We ran PBEsol on a Na atom occupying a Hf lattice site in InTiHf₂C (P2/m) (site fraction 1/12) (remark: doubtful: it relaxed to a cell whose proportions differ from the given one's by over 8%) and found that its ΔE_sub is 2.08 eV. We ran PBEsol on O substituting for N (next to 4 Nb, 1 Ti and 1 Zr) in Zr2TiNbN4 (P4mm) (1 in 16) and found that its ΔE_sub is -0.99 eV. When Nb₅Si₃ (Fmmm) is calculated with r²SCAN, the electronic density of states near the Fermi level (within about 0.4 eV) is 0.391 states/eV per atom. When GaInSe₃ (C2/m) is calculated with EV93, the directional harmonic mean hole mass ⟨1/m_h*⟩⁻¹ is 0.973 m0. We ran optB88-vdW on SnCdP₂ chalcopyrite and found that its bulk elastic modulus is 56 GPa. We ran r²SCAN on the (010) surface of FeRhS4 (P21/c) (11.0 Å film) and found that its spin polarisation of the electronic states near the Fermi level is -16.93 % and its largest on-site spin moment is 0.903 μB. We ran PBEsol on the (11-20) surface of Co4Pd2Ni (R3m) (5.1 Å film) and found that its WF is 4.62 eV. We ran r²SCAN on an Al atom occupying a Ge lattice site (next to 8 Pd and 1 Zr) in Pd₃ZrGe₂ (Pmc2₁) (site fraction 1/8) and found that its lattice parameter along the a axis is 3.678 Å, its b-axis lattice constant is 7.867 Å, its cell length c is 6.818 Å, its average bond length at the dopant site (9 nearest neighbors) is 2.676 Å and its volumetric strain based on volume per atom is -0.201 %. We ran PBEsol on the PbSr₄S₅ (100) surface (I4/mmm) (6.3 Å thick) and found that its surface formation energy is 0.92 J/m². When Cd substituting for Zn (12-fold site) in Sc2Cu2Zn3 (C2/m) (1 in 12) is calculated with HSE03, the electronic density of states near the Fermi level (within about 0.4 eV) is 0.489 states/eV per atom. When a neutral Ar interstitial defect in Rh₅ZrSi (P4/mmm) (supercell size: 28 atoms) is calculated with r²SCAN, the electronic density of states near the Fermi level (within about 0.4 eV) is 0.698 states/eV per atom. When the Pt₅Cr (010) surface (Cmmm) (17.5 Å thick) is calculated with HISS, the electronic density of states near the Fermi level (within about 0.2 eV) is 0.433 states/eV per atom, the spin polarisation of the electronic states near the Fermi level is 11.20 % and the largest on-site spin moment is 3.433 μB. We ran MACE-MPA-0+D3(BJ) (machine-learned potential) on Ge₃SiO₈ (P2/m) and found that its ΔH_f is -2.13 eV/atom. We ran HSE06 on Cu₆Ag₆Ru₃Co (Pm) and found that its electronic density of states near the Fermi level (within about 0.4 eV) is 0.355 states/eV per atom, its spin polarisation of the electronic states near the Fermi level is -22.32 % and its largest on-site spin moment is 2.240 μB. When the Co₃Fe₂Ge (10-10) surface (P-3m1) (10.3 Å thick) is calculated with PBEsol, the electronic density of states near the Fermi level (within about 0.2 eV) is 0.839 states/eV per atom, the spin polarisation of the electronic states near the Fermi level is -47.01 % and the largest on-site spin moment is 2.848 μB. When Hg₂Cd₃S₂Te₃ (R3m) is calculated with PET-OMat-S (machine-learned potential) (remark: without LO-TO splitting), the highest optical phonon frequency at Γ is 264 cm-1. We ran PBEsol on the neutral Mg vacancy (site 2 of 3) in Mg₅CaSe₆ (C2/m) (36-atom simulation cell, with respect to the elemental phases) and found that its defect formation enthalpy ΔH_f is 4.44 eV. When CuMgP (F-43m) is calculated with N12-SX, the calculated energy band gap is 1.58 eV. We ran PBEsol on the (100) surface of NbNi8 (I4/mmm) (15.0 Å film) and found that its net magnetization is 0.21 Bohr magnetons per atom. We ran PBEsol on the (010) surface of In2CrTeO8 (Cmmm) (3.4 Å film) and found that its surface formation energy is 0.78 J/m². We ran r²SCAN on the neutral Cu vacancy (site 1 of 2) in Cu₄Pt₇ (P-1) (supercell size: 33 atoms) and found that its mean radial displacement of the defect's first coordination shell (positive outward) is -0.021 Å and its max. displacement of host atoms is 0.047 Å. When the Bi₂HgSn₂ (001) surface (P-1) (23.0 Å thick) is calculated with r²SCAN, the WF is 4.09 eV. We ran PBEsol on Ni₁₄MnAs (P4/mmm) and found that its electronic density of states near the Fermi level (within about 0.4 eV) is 1.399 states/eV per atom, its spin polarisation of the electronic states near the Fermi level is -35.17 % and its largest on-site spin moment is 3.048 μB. When an Y atom occupying a Lu lattice site in SnNiLuLi (F-43m) (site fraction 1/8) is calculated with AM05, the calculated maximum gap around the Fermi energy is 0.422 eV and the calculated energy gap between occupied and unoccupied states is 0.422 eV.